Relaxed structures from a DFT study of interstitial Ni at the perfect screw dislocation in GaP (F-43m)

They can include metastable forms and reference structures, such as a clean host or a free molecule. Learned potentials proposed many of the starting structures, and made any amorphous part.

The defect in the dipole's cell (Ga288NiP288), relaxed in r2SCAN:
577
Lattice="20.4179 -18.8984 1.9269 19.8643 18.8984 -1.9277 0 0 15.4207" pbc="T T T"
Ga 28.944 9.839 -0.938
P 13.312 8.981 -0.711
P 26.704 9.1 -0.728
Ga 13.307 6.622 -0.643
Ga 15.535 9.786 -0.57
Ga 24.45 13.036 -0.574
P 17.797 5.888 -0.481
P 24.483 5.945 -0.54
Ga 20.018 6.697 -0.466
P 20.008 9.058 -0.507
Ga 22.233 9.866 -0.546
P 15.534 12.147 -0.537
P 22.224 12.228 -0.488
Ga 17.754 12.958 -0.453
Ga 17.826 3.53 -0.341
P 17.732 15.317 -0.313
Ga 19.943 16.137 -0.286
Ga 39.154 0.387 0.022
P 19.871 18.492 -0.031
Ga 5.564 0.46 0.097
Ga 28.874 0.603 0.341
P 24.697 -3.51 0.378
Ga 13.575 -2.842 0.367
P 5.475 2.806 0.37
Ga 34.587 3.475 0.409
Ga 26.929 -2.776 0.517
P 32.364 2.643 0.573
Ga 7.7 3.554 0.609
Ga 11.349 -6.052 0.742
P 11.393 -3.734 0.661
P 7.701 5.925 0.713
P 29.231 -6.682 0.829
Ga 30.079 6.689 0.866
P 30.082 9.052 0.942
Ga 9.934 6.667 1.031
P 9.941 9.033 0.955
P 9.088 -6.699 1.072
Ga 31.454 -5.919 1.168
Ga 27.828 3.68 1.25
P 27.824 6.01 1.171
Ga 12.182 9.775 1.173
Ga 25.589 9.886 1.24
P 31.451 -3.529 1.279
P 12.238 2.678 1.295
P 14.44 5.855 1.328
P 25.59 12.253 1.309
Ga 16.665 6.656 1.424
Ga 23.364 6.729 1.394
P 16.658 9.018 1.374
P 23.359 9.091 1.366
Ga 18.881 9.825 1.421
Ga 14.41 12.93 1.378
P 4.554 -3.498 1.519
Ga 33.684 -2.81 1.534
Ga 6.767 -2.662 1.451
P 10.302 -0.552 1.502
P 25.63 2.788 1.517
Ga 14.454 3.493 1.47
P 21.142 5.92 1.469
P 18.871 12.185 1.469
Ga 21.092 12.995 1.464
P 18.949 2.742 1.622
Ga 21.163 3.559 1.606
P 21.059 15.353 1.615
P 33.517 -0.458 1.82
Ga 12.441 0.353 1.845
Ga 25.602 0.411 1.844
P 16.823 -0.434 1.948
P 23.411 -0.38 1.911
Ga 2.198 0.422 1.925
Ga 19.028 0.389 1.898
Ga 35.767 0.36 1.923
P 6.686 -0.324 2.004
P 19.225 -16.156 2.2
Ga 21.439 -15.337 2.216
P 21.332 -3.548 2.203
Ga 16.885 -2.79 2.189
Ga 23.544 -2.725 2.244
P 19.146 -6.716 2.349
P 14.672 -3.604 2.314
P 35.728 2.707 2.289
Ga 4.361 3.586 2.309
P 21.415 -12.977 2.35
Ga 16.937 -12.248 2.393
Ga 23.637 -12.174 2.424
P 16.931 -9.885 2.444
Ga 19.156 -9.077 2.397
Ga 14.683 -5.963 2.443
Ga 21.368 -5.906 2.355
P 14.709 -13.054 2.488
P 23.635 -9.811 2.453
P 25.864 -6.645 2.513
Ga 10.196 -2.8 2.498
Ga 25.86 -9.007 2.583
P 28.133 -3.521 2.557
P 8.825 2.885 2.623
Ga 31.218 3.507 2.633
Ga 12.458 -9.107 2.652
P 12.46 -6.751 2.667
Ga 28.108 -5.887 2.709
P 31.22 5.875 2.726
Ga 8.744 0.564 2.896
Ga 28.874 0.598 2.911
Ga 28.949 9.856 2.92
P 11.08 5.868 3.025
P 32.607 -6.768 3.089
Ga 7.963 -5.861 3.059
P 28.962 2.915 3.147
Ga 11.078 3.496 3.121
Ga 26.706 6.745 3.147
P 13.302 9.011 3.149
P 26.71 9.105 3.141
P 7.986 -3.484 3.219
Ga 13.309 6.645 3.216
Ga 30.339 -2.807 3.254
P 24.484 5.948 3.315
P 20.006 9.051 3.347
Ga 15.532 9.796 3.285
Ga 22.231 9.86 3.309
P 15.526 12.158 3.32
Ga 24.448 13.028 3.276
P 34.824 -3.608 3.438
Ga 24.503 3.587 3.431
P 17.79 5.877 3.374
Ga 20.013 6.69 3.388
P 22.223 12.221 3.365
Ga 17.748 12.964 3.404
Ga 3.408 -2.723 3.504
P 15.589 2.701 3.456
Ga 17.812 3.516 3.515
P 17.722 15.325 3.548
Ga 37.033 -2.791 3.558
P 22.287 2.779 3.551
Ga 19.934 16.144 3.575
P 3.266 -0.377 3.833
P 20.147 -0.405 3.846
P 36.963 -0.433 3.791
P 26.829 -0.336 3.756
Ga 15.63 0.356 3.817
Ga 22.338 0.424 3.816
Ga 39.169 0.388 3.844
P 19.849 18.499 3.835
P 13.383 -0.459 3.918
Ga 5.447 0.427 3.917
Ga 32.581 0.355 3.897
P 22.564 -16.122 4.121
P 18.006 -3.581 4.129
Ga 20.217 -2.76 4.102
Ga 18.088 -15.38 4.157
P 24.694 -3.5 4.229
Ga 13.523 -2.809 4.221
P 30.444 -0.555 4.25
P 5.487 2.798 4.227
P 18.065 -13.018 4.3
Ga 20.289 -12.207 4.286
P 20.281 -9.844 4.326
P 22.499 -6.674 4.307
Ga 18.03 -5.94 4.271
Ga 26.911 -2.678 4.313
Ga 34.595 3.495 4.28
P 24.759 -12.954 4.357
Ga 15.814 -9.108 4.389
Ga 22.507 -9.037 4.364
P 15.81 -6.748 4.355
Ga 24.725 -5.865 4.396
Ga 13.591 -12.265 4.46
Ga 26.984 -12.169 4.529
P 13.591 -9.908 4.53
P 26.985 -9.812 4.535
P 11.277 -3.508 4.497
P 32.378 2.68 4.453
Ga 7.69 3.671 4.505
Ga 11.299 -5.903 4.59
P 7.685 6.001 4.582
P 29.235 -6.715 4.687
Ga 30.071 6.676 4.718
Ga 29.224 -9.073 4.761
P 9.944 9.041 4.815
P 30.079 9.042 4.792
P 9.08 -6.673 4.933
Ga 9.939 6.678 4.887
Ga 31.494 -6.058 5.009
P 27.836 5.942 5.041
P 31.537 -3.738 5.09
Ga 12.181 9.785 5.058
Ga 25.578 9.892 5.095
P 12.226 2.629 5.18
Ga 27.833 3.575 5.153
P 14.434 5.837 5.18
Ga 23.359 6.724 5.249
P 16.657 9.013 5.225
P 23.354 9.086 5.222
P 25.574 12.249 5.168
Ga 14.408 12.927 5.247
Ga 6.786 -2.698 5.279
Ga 14.447 3.468 5.334
P 21.137 5.92 5.323
Ga 16.66 6.649 5.278
Ga 18.882 9.823 5.274
P 18.875 12.186 5.32
Ga 21.098 12.999 5.316
P 4.561 -3.512 5.367
Ga 33.72 -2.844 5.38
P 25.613 2.808 5.374
Ga 8.716 0.521 5.513
P 18.947 2.742 5.473
Ga 21.161 3.561 5.456
P 21.071 15.36 5.464
P 33.782 -0.487 5.695
P 16.817 -0.441 5.744
Ga 19.013 0.387 5.721
Ga 25.696 0.459 5.652
P 6.577 -0.373 5.792
P 23.48 -0.365 5.761
Ga 2.192 0.422 5.81
Ga 35.933 0.364 5.784
Ga 12.352 0.317 5.914
P 19.225 -16.157 6.049
Ga 16.873 -2.795 6.027
Ga 21.44 -15.342 6.066
P 14.663 -3.613 6.137
P 21.343 -3.539 6.064
Ga 23.558 -2.714 6.102
P 35.757 2.705 6.139
Ga 4.358 3.586 6.149
P 21.417 -12.982 6.203
P 19.15 -6.71 6.209
Ga 21.373 -5.899 6.213
Ga 16.941 -12.24 6.252
Ga 23.639 -12.175 6.279
P 16.935 -9.878 6.305
P 23.632 -9.815 6.307
Ga 19.159 -9.072 6.255
Ga 14.679 -5.972 6.283
P 14.716 -13.041 6.354
Ga 25.861 -9.025 6.433
P 25.854 -6.662 6.361
P 28.091 -3.52 6.36
P 8.821 2.76 6.413
Ga 12.452 -9.113 6.473
P 12.451 -6.753 6.462
Ga 28.086 -5.884 6.537
Ga 31.178 3.503 6.509
Ga 10.195 -2.894 6.566
P 30.431 -0.572 6.553
P 31.205 5.872 6.585
Ga 28.943 9.84 6.773
Ga 7.943 -5.873 6.928
Ga 30.34 -2.898 6.896
P 10.29 -0.57 6.908
P 11.068 5.86 6.875
P 32.599 -6.756 6.996
P 28.96 2.766 7.047
Ga 11.04 3.495 6.951
Ga 26.698 6.753 6.978
P 13.313 8.98 6.999
P 26.703 9.105 6.986
P 7.947 -3.511 7.106
Ga 13.307 6.621 7.067
Ga 15.536 9.785 7.14
Ga 24.45 13.036 7.138
P 17.796 5.888 7.23
P 24.481 5.946 7.169
Ga 20.018 6.697 7.244
P 20.008 9.058 7.203
Ga 22.233 9.867 7.164
P 15.535 12.145 7.174
P 22.224 12.229 7.223
P 34.811 -3.613 7.319
P 15.614 2.708 7.317
Ga 24.496 3.585 7.305
Ga 17.754 12.957 7.258
Ga 37.022 -2.795 7.426
Ga 3.422 -2.715 7.353
P 22.278 2.779 7.403
Ga 17.825 3.53 7.37
P 17.732 15.316 7.4
Ga 19.943 16.138 7.426
Ga 32.496 0.319 7.537
Ga 22.326 0.423 7.644
P 3.347 -0.365 7.693
P 20.118 -0.401 7.688
P 26.715 -0.372 7.658
P 36.968 -0.441 7.705
Ga 15.79 0.365 7.668
Ga 39.161 0.388 7.73
P 19.872 18.492 7.681
P 13.64 -0.486 7.755
Ga 5.564 0.46 7.807
Ga 20.198 -2.756 7.949
Ga 28.852 0.524 7.942
P 22.559 -16.12 7.979
Ga 18.103 -15.37 8.013
P 17.987 -3.575 7.979
Ga 20.295 -12.205 8.139
Ga 18.019 -5.936 8.125
P 24.698 -3.514 8.084
Ga 13.575 -2.842 8.078
P 5.475 2.806 8.08
Ga 34.587 3.47 8.118
P 18.073 -13.013 8.154
P 24.761 -12.952 8.215
P 20.285 -9.845 8.181
Ga 15.803 -9.103 8.245
Ga 22.509 -9.039 8.22
P 15.796 -6.741 8.212
P 22.5 -6.678 8.162
Ga 24.725 -5.873 8.25
Ga 26.923 -2.698 8.177
Ga 13.576 -12.253 8.319
P 32.366 2.631 8.276
Ga 7.7 3.554 8.319
Ga 26.981 -12.149 8.413
P 13.571 -9.884 8.386
P 26.986 -9.793 8.403
P 11.393 -3.734 8.372
P 7.701 5.925 8.423
P 29.224 -6.68 8.531
Ga 11.349 -6.052 8.452
Ga 29.228 -9.05 8.616
Ga 30.077 6.687 8.577
Ga 9.934 6.666 8.74
P 9.941 9.031 8.662
P 30.082 9.05 8.653
P 9.088 -6.698 8.783
Ga 31.445 -5.912 8.868
P 27.825 6.004 8.88
Ga 12.181 9.778 8.879
P 31.424 -3.521 8.96
P 12.238 2.677 9.006
Ga 27.831 3.673 8.958
P 14.44 5.855 9.039
Ga 25.588 9.888 8.952
P 25.59 12.254 9.02
Ga 16.665 6.656 9.135
Ga 23.363 6.732 9.102
P 16.658 9.017 9.085
P 23.358 9.093 9.076
Ga 18.881 9.825 9.132
Ga 14.407 12.93 9.086
P 4.554 -3.498 9.23
Ga 33.669 -2.811 9.234
Ga 6.767 -2.662 9.162
P 10.302 -0.552 9.213
P 25.626 2.801 9.226
Ga 14.454 3.493 9.181
P 21.141 5.921 9.179
P 18.871 12.185 9.18
Ga 21.092 12.995 9.175
P 18.948 2.742 9.332
Ga 21.161 3.56 9.316
P 21.059 15.353 9.326
P 33.544 -0.457 9.521
Ga 25.586 0.429 9.535
P 23.403 -0.376 9.617
Ga 2.198 0.422 9.636
Ga 12.441 0.353 9.556
Ga 19.026 0.389 9.608
Ga 35.784 0.36 9.629
P 16.821 -0.434 9.659
P 6.686 -0.323 9.715
P 19.227 -16.155 9.91
Ga 21.441 -15.336 9.926
P 21.321 -3.548 9.906
Ga 16.885 -2.791 9.9
Ga 23.529 -2.725 9.938
P 14.672 -3.605 10.025
P 35.732 2.707 9.998
Ga 4.361 3.586 10.02
P 21.416 -12.976 10.06
Ga 16.935 -12.25 10.103
Ga 23.638 -12.172 10.134
Ga 19.155 -9.078 10.107
P 19.144 -6.717 10.059
Ga 21.365 -5.906 10.064
P 14.708 -13.058 10.198
P 16.93 -9.886 10.155
P 23.636 -9.809 10.163
P 25.864 -6.64 10.221
Ga 14.682 -5.964 10.153
P 28.12 -3.48 10.233
Ga 10.196 -2.8 10.209
Ga 25.862 -9.003 10.293
P 8.825 2.885 10.333
Ga 31.218 3.497 10.336
Ga 12.457 -9.108 10.362
P 12.46 -6.752 10.377
Ga 28.102 -5.857 10.398
P 31.22 5.867 10.433
Ga 8.744 0.564 10.606
Ga 28.888 0.556 10.55
Ga 28.949 9.856 10.63
P 11.08 5.868 10.735
P 32.604 -6.764 10.791
Ga 7.963 -5.86 10.77
P 28.967 2.878 10.837
Ga 11.078 3.496 10.832
P 7.987 -3.484 10.93
Ga 30.334 -2.806 10.947
Ga 13.309 6.647 10.925
Ga 26.71 6.741 10.857
P 13.301 9.014 10.857
P 26.711 9.102 10.852
P 24.483 5.957 11.023
Ga 15.531 9.797 10.995
Ga 22.23 9.859 11.02
P 15.523 12.16 11.029
Ga 24.448 13.028 10.987
P 34.813 -3.609 11.142
Ga 24.5 3.6 11.137
P 17.79 5.877 11.085
Ga 20.013 6.69 11.098
P 20.006 9.051 11.058
P 22.223 12.22 11.076
Ga 17.746 12.965 11.114
Ga 3.407 -2.723 11.215
P 15.59 2.701 11.167
Ga 17.812 3.516 11.226
Ga 37.025 -2.792 11.266
P 22.287 2.781 11.259
P 17.717 15.326 11.256
Ga 19.931 16.143 11.285
P 26.822 -0.32 11.446
P 3.265 -0.377 11.545
P 36.963 -0.434 11.505
Ga 15.63 0.356 11.529
Ga 22.337 0.425 11.526
P 19.846 18.498 11.549
P 13.383 -0.459 11.629
P 20.147 -0.404 11.556
Ga 5.446 0.428 11.628
Ga 32.609 0.366 11.583
Ga 39.168 0.387 11.556
P 22.564 -16.122 11.831
P 18.008 -3.581 11.84
Ga 20.219 -2.759 11.813
Ga 18.09 -15.379 11.867
P 24.663 -3.501 11.919
Ga 13.524 -2.809 11.932
P 30.485 -0.561 11.893
P 5.486 2.798 11.937
P 18.066 -13.017 12.01
Ga 20.289 -12.206 11.996
P 20.281 -9.844 12.037
P 22.498 -6.674 12.016
Ga 18.03 -5.94 11.982
Ga 26.864 -2.666 11.983
Ga 34.599 3.5 11.988
P 24.759 -12.954 12.067
Ga 15.814 -9.108 12.099
Ga 22.507 -9.037 12.074
P 15.811 -6.748 12.066
Ga 24.724 -5.863 12.103
Ga 13.59 -12.268 12.17
Ga 26.983 -12.169 12.239
P 13.591 -9.91 12.24
P 26.984 -9.811 12.244
P 11.278 -3.508 12.207
P 32.386 2.684 12.159
Ga 7.69 3.672 12.215
Ga 11.3 -5.903 12.301
P 7.684 6.002 12.292
P 29.234 -6.711 12.378
Ga 30.074 6.674 12.425
Ga 29.222 -9.07 12.462
P 9.943 9.044 12.52
P 30.08 9.04 12.501
P 9.08 -6.673 12.644
Ga 9.938 6.681 12.595
Ga 31.491 -6.061 12.713
P 27.844 5.928 12.745
P 31.526 -3.744 12.79
Ga 27.841 3.556 12.846
Ga 12.18 9.786 12.768
Ga 25.579 9.891 12.804
P 12.226 2.63 12.89
P 14.434 5.838 12.89
P 16.656 9.014 12.935
P 23.355 9.086 12.933
P 25.575 12.248 12.878
Ga 6.786 -2.698 12.99
Ga 14.447 3.469 13.044
P 21.138 5.921 13.034
Ga 16.66 6.649 12.989
Ga 23.36 6.724 12.961
Ga 18.881 9.824 12.985
P 18.874 12.186 13.03
Ga 14.406 12.93 12.957
Ga 21.097 12.999 13.026
P 4.561 -3.512 13.078
Ga 33.708 -2.844 13.086
P 25.61 2.828 13.076
Ga 8.716 0.522 13.223
P 18.949 2.742 13.184
Ga 21.163 3.561 13.167
P 21.07 15.36 13.173
Ga 25.7 0.491 13.346
P 33.773 -0.485 13.404
Ga 19.016 0.386 13.433
P 6.578 -0.372 13.502
P 16.82 -0.441 13.455
P 23.488 -0.355 13.467
Ga 2.19 0.422 13.522
Ga 35.926 0.365 13.496
Ga 12.352 0.317 13.625
Ga 16.877 -2.795 13.74
P 19.225 -16.157 13.76
Ga 21.439 -15.342 13.776
P 14.666 -3.612 13.848
P 21.348 -3.535 13.776
Ga 23.563 -2.703 13.805
P 21.416 -12.982 13.913
P 19.153 -6.708 13.92
Ga 21.376 -5.897 13.923
P 35.756 2.707 13.85
Ga 4.358 3.585 13.86
Ga 16.943 -12.238 13.962
Ga 23.639 -12.176 13.989
P 16.936 -9.876 14.015
P 23.631 -9.815 14.016
Ga 19.161 -9.07 13.966
Ga 14.68 -5.971 13.993
P 28.02 -3.554 13.999
P 14.718 -13.037 14.064
Ga 25.859 -9.024 14.142
P 25.857 -6.66 14.07
P 8.821 2.761 14.123
Ga 12.453 -9.113 14.183
P 12.452 -6.753 14.172
Ga 28.103 -5.91 14.248
P 30.463 -0.564 14.168
Ga 31.186 3.509 14.217
Ga 10.196 -2.894 14.277
P 31.208 5.877 14.294
Ga 7.944 -5.873 14.638
Ga 30.417 -2.918 14.636
Ni 28.529 -1.467 14.62
P 10.29 -0.57 14.618
P 11.067 5.863 14.585
P 32.597 -6.754 14.706
Ga 11.04 3.497 14.661
Ga 26.702 6.747 14.683
P 7.947 -3.511 14.816
P 28.969 2.777 14.76
P 34.807 -3.609 15.027
P 15.615 2.708 15.027
Ga 24.499 3.585 15.018
Ga 37.019 -2.793 15.135
Ga 3.421 -2.715 15.063
P 22.281 2.779 15.114
Ga 32.49 0.336 15.244
P 3.347 -0.365 15.403
P 20.125 -0.4 15.401
P 36.958 -0.44 15.419
P 26.711 -0.337 15.35
Ga 15.791 0.366 15.379
Ga 22.334 0.422 15.354
P 13.64 -0.486 15.466
P 22.558 -16.12 15.69
Ga 18.102 -15.369 15.724
P 17.993 -3.573 15.692
Ga 20.206 -2.755 15.664
Ga 20.295 -12.204 15.849
Ga 18.022 -5.934 15.836
P 18.074 -13.012 15.864
P 24.761 -12.952 15.925
P 20.286 -9.844 15.891
Ga 22.51 -9.038 15.93
P 15.798 -6.739 15.922
P 22.503 -6.677 15.873
Ga 13.579 -12.249 16.029
Ga 15.805 -9.101 15.956
Ga 24.73 -5.873 15.96
Ga 26.981 -12.149 16.123
P 13.573 -9.881 16.096
P 26.985 -9.792 16.112
Ga 29.229 -9.054 16.325
